DFT (PBEsol) run on Cs₂NaNbOF₅ (space group I4mm), neutral missing fluorine atom (next to 1 Na and 1 Nb), relative to the pure elements, supercell of 30 atoms finished: E_form = 6.44 eV
DFT (PBEsol) run on Hf₈C₃N₃S₂ (space group P3̄m1), neutral missing nitrogen atom (site 1 of 2), relative to the pure elements, supercell of 48 atoms finished: E_form = 3.32 eV
r2SCAN meta-GGA run on Ca₂SiS₄ (space group Fddd), calcium-site yttrium, on 1 of 8 sublattice sites finished: substitution energy = 1.10 eV
DFT-LDA run on BaP₂O₄H₄ (space group Ccce), oxygen-site chlorine, on 1 of 16 sublattice sites finished: calculated largest energy gap near the Fermi level = 2.174 eV, calculated HOMO-LUMO energy gap ΔE_HL = 0.661 eV